DFT results

compound & symmetry & case & theory & result \\
\hline
wurtzite cadmium selenide & - & Pt interstitial (Pt$_\text{i}$) & r²SCAN+rVV10 & Bader charge of the Pt atom (defect charge +2) 0.01 e; Bader charge of the Pt atom (defect charge +1) -0.22 e; Bader charge of the Pt atom (defect charge 0) -0.43 e \\
ferroelectric LiTaO3 & R3c & interstitial Pt & r²SCAN & Bader charge of the Pt atom (defect charge 0) -0.06 e; Bader charge of the Pt atom (defect charge -2) -0.79 e \\